Simulation summary

SiHOH* → OH* + SiH* on Mo(321) was studied in harmonic transition-state theory on optB88-vdW//rev-vdW-DF2 (remark: the same calculation in rev-vdW-DF2 missed its lab check on barriers; further bonds break past the saddle), where its log10 of the forward rate constant in s⁻¹ (200 °C) equals 10.2, its log10 of the forward rate constant in s⁻¹ (300 °C) equals 10.6, its log10 of the forward rate constant in s⁻¹ (400 °C) equals 10.8 and its log10 of the backward rate constant in s⁻¹ (300 °C, per site at unit coverages) equals 3.9. splitting of chemisorbed SiH2N(CH3)2 into adsorbed SiHN(CH3)2 and a hydrogen adatom on Si-terminated WSi2(112) with the tetragonal structure was studied in harmonic transition-state theory on rev-vdW-DF2 (remark: this method missed its lab check on barriers), where its log10 of the forward rate constant in s⁻¹ (200 °C) equals 8.1, its log10 of the forward rate constant in s⁻¹ (300 °C) equals 9.0 and its log10 of the forward rate constant in s⁻¹ (400 °C) equals 9.6. the elementary step CHCHCHCO* + * → CHCHCHC* + O* on Cu(111) was studied in harmonic transition-state theory on r²SCAN+rVV10//rev-vdW-DF2 (remark: the same calculation in rev-vdW-DF2 missed its lab check on barriers), where its log10 of the forward rate constant in s⁻¹ (200 °C) equals -2.4, its log10 of the forward rate constant in s⁻¹ (300 °C) equals 0.2, its log10 of the forward rate constant in s⁻¹ (400 °C) equals 2.1 and its log10 of the backward rate constant in s⁻¹ (300 °C, per site at unit coverages) equals 5.2. the reaction NiCp(NO)* → Ni(NO)* + (Cp)* on Ni/Si-terminated NiSi(111) was studied in harmonic transition-state theory on r²SCAN+rVV10//rev-vdW-DF2 (remark: the same calculation in rev-vdW-DF2 missed its lab check on barriers; DFT didn't follow the whole path), where its log10 of the forward rate constant in s⁻¹ (200 °C) equals -0.2, its log10 of the forward rate constant in s⁻¹ (300 °C) equals 2.0, its log10 of the forward rate constant in s⁻¹ (400 °C) equals 3.6, its log10 of the backward rate constant in s⁻¹ (300 °C, per site at unit coverages) equals -2.4 and its log10 of the reaction probability per collision from the gas (300 °C) equals 0.0. Within harmonic transition-state theory on rev-vdW-DF2, the reaction Ru(CH3)Cp(CO)2* + O* → Ru(CH3)(CO)2* + cyclo[CH(O)CHCHCHCH]* on Ru(0001) (remark: this method missed its lab check on barriers; only an estimate, as no saddle converged) is found to have a log10 of the forward rate constant in s⁻¹ (200 °C, per site at unit coverages) of -5.7, a log10 of the forward rate constant in s⁻¹ (300 °C, per site at unit coverages) of -2.3, a log10 of the forward rate constant in s⁻¹ (400 °C, per site at unit coverages) of 0.1 and a log10 of the backward rate constant in s⁻¹ (300 °C, per site at unit coverages) of 1.2. the elementary step CH2* → CH* + H* at the Hf/N-terminated (100) surface of HfN was studied in harmonic transition-state theory on rev-vdW-DF2 (remark: this method missed its lab check on barriers; the program warned about an electronic state), where its log10 of the forward rate constant in s⁻¹ (200 °C) equals -3.2, its log10 of the forward rate constant in s⁻¹ (300 °C) equals -0.4, its log10 of the forward rate constant in s⁻¹ (400 °C) equals 1.5 and its log10 of the backward rate constant in s⁻¹ (300 °C, per site at unit coverages) equals 4.4. Within harmonic transition-state theory on rev-vdW-DF2, the elementary step CH2OH* + * → CHOH* + H* on Ni(111) (remark: this method missed its lab check on barriers) is found to have a log10 of the forward rate constant in s⁻¹ (200 °C) of 9.9, a log10 of the forward rate constant in s⁻¹ (300 °C) of 10.6, a log10 of the forward rate constant in s⁻¹ (400 °C) of 11.0 and a log10 of the backward rate constant in s⁻¹ (300 °C, per site at unit coverages) of 6.6. the dissociation of adsorbed OH into adsorbed H and O on Si-terminated CoSi2(111) was studied in harmonic transition-state theory on r²SCAN+rVV10//rev-vdW-DF2 (remark: the same calculation in rev-vdW-DF2 missed its lab check on barriers), where its log10 of the forward rate constant in s⁻¹ (200 °C) equals 2.5, its log10 of the forward rate constant in s⁻¹ (300 °C) equals 4.2, its log10 of the forward rate constant in s⁻¹ (400 °C) equals 5.3 and its log10 of the backward rate constant in s⁻¹ (300 °C, per site at unit coverages) equals 6.1. Cl atom transfer from adsorbed TaCl3 to the Al-terminated Al3Ta(110) surface, leaving TaCl2* was studied in harmonic transition-state theory on optB88-vdW//rev-vdW-DF2 (remark: the same calculation in rev-vdW-DF2 missed its lab check on barriers), where its log10 of the forward rate constant in s⁻¹ (200 °C) equals 9.2, its log10 of the forward rate constant in s⁻¹ (300 °C) equals 9.8, its log10 of the forward rate constant in s⁻¹ (400 °C) equals 10.3, its log10 of the backward rate constant in s⁻¹ (300 °C, per site at unit coverages) equals 9.3 and its log10 of the reaction probability per collision from the gas (300 °C) equals 0.0. Cl atom transfer from adsorbed SiClI3 to the Si-terminated C54-TiSi2(111) surface, leaving SiI3* was studied in harmonic transition-state theory on optB88-vdW//rev-vdW-DF2 (remark: the same calculation in rev-vdW-DF2 missed its lab check on barriers; only an estimate, as no saddle converged), where its log10 of the forward rate constant in s⁻¹ (200 °C) equals 8.1, its log10 of the forward rate constant in s⁻¹ (300 °C) equals 8.9, its log10 of the forward rate constant in s⁻¹ (400 °C) equals 9.4, its log10 of the backward rate constant in s⁻¹ (300 °C, per site at unit coverages) equals 0.6 and its log10 of the reaction probability per collision from the gas (300 °C) equals -1.8. the reaction CN* → C* + N* on Rh(211) was studied in harmonic transition-state theory on rev-vdW-DF2 (remark: this method missed its lab check on barriers), where its log10 of the forward rate constant in s⁻¹ (200 °C) equals -4.0, its log10 of the forward rate constant in s⁻¹ (300 °C) equals -1.0, its log10 of the forward rate constant in s⁻¹ (400 °C) equals 1.0 and its log10 of the backward rate constant in s⁻¹ (300 °C, per site at unit coverages) equals -1.5. the reaction dmap* → CH3N(CH2)CH2CH(CH3)O* + H* on Ni-terminated δ-Ni2Si(100) (axes b < a < c) (dmap: 1-dimethylamino-2-propoxide) was studied in harmonic transition-state theory on r²SCAN+rVV10//rev-vdW-DF2 (remark: the same calculation in rev-vdW-DF2 missed its lab check on barriers), where its log10 of the forward rate constant in s⁻¹ (200 °C) equals 3.7, its log10 of the forward rate constant in s⁻¹ (300 °C) equals 5.3, its log10 of the forward rate constant in s⁻¹ (400 °C) equals 6.5 and its log10 of the backward rate constant in s⁻¹ (300 °C, per site at unit coverages) equals 7.3. the reaction N2H4* → NH2NH* + H* on Ir(211) was studied in harmonic transition-state theory on RPBE//rev-vdW-DF2, where its log10 of the forward rate constant in s⁻¹ (200 °C) equals 6.7, its log10 of the forward rate constant in s⁻¹ (300 °C) equals 7.8, its log10 of the forward rate constant in s⁻¹ (400 °C) equals 8.6, its log10 of the backward rate constant in s⁻¹ (300 °C, per site at unit coverages) equals 3.9 and its log10 of the reaction probability per collision from the gas (300 °C) equals -0.1. Within harmonic transition-state theory on rev-vdW-DF2, the elementary step CHCHCHC* → CCHCHC* + H* at the N/Ti-terminated (100) surface of TiN (remark: this method missed its lab check on barriers) is found to have a log10 of the forward rate constant in s⁻¹ (200 °C) of -1.2, a log10 of the forward rate constant in s⁻¹ (300 °C) of 1.1, a log10 of the forward rate constant in s⁻¹ (400 °C) of 2.8 and a log10 of the backward rate constant in s⁻¹ (300 °C, per site at unit coverages) of 9.6. Within harmonic transition-state theory on rev-vdW-DF2, the decomposition of adsorbed CO2 to adsorbed CO and adsorbed O on the nitrogen-terminated (10-11) face of ε-TaN (remark: this method missed its lab check on barriers) is found to have a log10 of the forward rate constant in s⁻¹ (200 °C) of 12.0, a log10 of the forward rate constant in s⁻¹ (300 °C) of 12.2, a log10 of the forward rate constant in s⁻¹ (400 °C) of 12.4, a log10 of the backward rate constant in s⁻¹ (300 °C, per site at unit coverages) of 4.0 and a log10 of the reaction probability per collision from the gas (300 °C) of 0.0. Within harmonic transition-state theory on optB88-vdW//rev-vdW-DF2, the reaction Ta((CH3)3CN)(N(CH3)2)3* → Ta((CH3)3CN)(N(CH3)2)2* + N(CH3)2* on Si-terminated TaSi2(10-12) (remark: the same calculation in rev-vdW-DF2 missed its lab check on barriers) is found to have a log10 of the forward rate constant in s⁻¹ (200 °C) of 6.8, a log10 of the forward rate constant in s⁻¹ (300 °C) of 7.8, a log10 of the forward rate constant in s⁻¹ (400 °C) of 8.6, a log10 of the backward rate constant in s⁻¹ (300 °C, per site at unit coverages) of -4.1 and a log10 of the reaction probability per collision from the gas (300 °C) of 0.0. Within harmonic transition-state theory on RPBE//rev-vdW-DF2, CH3NC(CH3)NCH2* + O* -> CH3NC(CH3)NCH* + OH* on Co (0001) is found to have a log10 of the forward rate constant in s⁻¹ (200 °C, per site at unit coverages) of 3.5, a log10 of the forward rate constant in s⁻¹ (300 °C, per site at unit coverages) of 5.2, a log10 of the forward rate constant in s⁻¹ (400 °C, per site at unit coverages) of 6.4 and a log10 of the backward rate constant in s⁻¹ (300 °C, per site at unit coverages) of 5.7. Within harmonic transition-state theory on RPBE//rev-vdW-DF2, the elementary step SiCl2F* → SiClF* + Cl* at the Co/Si-terminated (100) surface of CoSi is found to have a log10 of the forward rate constant in s⁻¹ (200 °C) of 9.8, a log10 of the forward rate constant in s⁻¹ (300 °C) of 10.5, a log10 of the forward rate constant in s⁻¹ (400 °C) of 10.9 and a log10 of the backward rate constant in s⁻¹ (300 °C, per site at unit coverages) of 13.1. Within harmonic transition-state theory on RPBE//rev-vdW-DF2, the elementary step CH3CH2O* + * → CH3CHO* + H* on W(110) is found to have a log10 of the forward rate constant in s⁻¹ (200 °C) of 4.6, a log10 of the forward rate constant in s⁻¹ (300 °C) of 6.0, a log10 of the forward rate constant in s⁻¹ (400 °C) of 7.0 and a log10 of the backward rate constant in s⁻¹ (300 °C, per site at unit coverages) of 3.2. Within harmonic transition-state theory on optB88-vdW//rev-vdW-DF2, Al(CH3CH(CH2)CH3)(acac)* → Al(acac)* + CH3CH(CH2)CH3* on the Al/Ir-terminated IrAl(110) surface (acac: acetylacetonate) (remark: the same calculation in rev-vdW-DF2 missed its lab check on barriers) is found to have a log10 of the forward rate constant in s⁻¹ (200 °C) of 4.1, a log10 of the forward rate constant in s⁻¹ (300 °C) of 6.0, a log10 of the forward rate constant in s⁻¹ (400 °C) of 7.4 and a log10 of the backward rate constant in s⁻¹ (300 °C, per site at unit coverages) of 5.3. the surface reaction Al(CH3)2* + CoCl2* ⟶ Al(CH3)2Cl* + CoCl* on the Al/Co-terminated CoAl(110) slab was studied in harmonic transition-state theory on RPBE//rev-vdW-DF2 (remark: the saddle has no imaginary mode on a rigid slab; close to its periodic image, so may depend on the cell's size; a lower path, on which other bonds change too, may exist; the barrier may be too low, as DFT didn't follow the whole path), where its log10 of the forward rate constant in s⁻¹ (200 °C, per site at unit coverages) equals 7.2, its log10 of the forward rate constant in s⁻¹ (300 °C, per site at unit coverages) equals 8.0 and its log10 of the forward rate constant in s⁻¹ (400 °C, per site at unit coverages) equals 8.5. the reaction SiH2SiH2* → 2 SiH2* on Si-terminated tetragonal MoSi2(112) was studied in harmonic transition-state theory on r²SCAN+rVV10//rev-vdW-DF2 (remark: the same calculation in rev-vdW-DF2 missed its lab check on barriers), where its log10 of the forward rate constant in s⁻¹ (200 °C) equals 2.1, its log10 of the forward rate constant in s⁻¹ (300 °C) equals 3.8, its log10 of the forward rate constant in s⁻¹ (400 °C) equals 5.1 and its log10 of the backward rate constant in s⁻¹ (300 °C, per site at unit coverages) equals 1.5. Within harmonic transition-state theory on r²SCAN+rVV10//rev-vdW-DF2, Al(N(CH3)2)F2* decomposition to Al(N(CH3)2)F* + F* over the Al/Rh-terminated (110) surface of RhAl (remark: the same calculation in rev-vdW-DF2 missed its lab check on barriers) is found to have a log10 of the forward rate constant in s⁻¹ (200 °C) of 4.3, a log10 of the forward rate constant in s⁻¹ (300 °C) of 5.9, a log10 of the forward rate constant in s⁻¹ (400 °C) of 7.0, a log10 of the backward rate constant in s⁻¹ (300 °C, per site at unit coverages) of 11.1 and a log10 of the reaction probability per collision from the gas (300 °C) of 0.0. the reaction CNH2* → NH2* + C* on Si-terminated HfSi(210) (axes b < c < a) was studied in harmonic transition-state theory on rev-vdW-DF2 (remark: this method missed its lab check on barriers), where its log10 of the forward rate constant in s⁻¹ (200 °C) equals -0.9, its log10 of the forward rate constant in s⁻¹ (300 °C) equals 1.8 and its log10 of the forward rate constant in s⁻¹ (400 °C) equals 3.7.